Calculated properties

- HfTi2Zn2Al2 in C2/m, +2.25% biaxial strain in the (001) plane: r²SCAN volume 16.8 A^3/atom
- PbGaNb₆ in Pm-3: AM05 volume 17.9 A^3/atom
- Rh in Fm-3m, +2% biaxial strain in the (110) plane: OFR2 DOS within ~0.2 eV of E_F 1.369 states/eV per atom, mean Fermi velocity ⟨v_F⟩ 5.833 10⁵ m/s, strain-induced change in total energy 19.29 meV per atom, mean biaxial stress (tension positive) 11.34 GPa
- Ni₄Pt₃ in R3: r²SCAN lattice parameter a 6.930 angstrom, c 6.492 angstrom, ρ 15.13 g/cc, average nearest-neighbour interatomic distance 2.562 angstrom